Simulation summary

formula & symmetry & system & method & remark & result \\
\hline
NbIrTiAl & F-43m & - & HISS & not the ground state & volume 15.5 Å³ per atom \\
Sr2CaInC & P4/mmm & - & DFT (PBEsol) & - & formation energy 0.13 eV per atom \\
Ba2LaNbO6 & C2/m & -1% uniaxial strain along [100] & r2SCAN meta-GGA & - & lowest optical phonon at the zone centre (negative if imaginary) 64.60 cm⁻¹ \\
InGaAl2N4 & C2/m & at 7.5 GPa & PET-MAD-S 1.6+D3(BJ) (machine-learned potential) & - & volume 9.2 Å³ per atom \\